formula, symmetry, functional, magnetization M [μB per atom]
LaTh₃CN₃, Pm3̄m, HSEsol, 0.00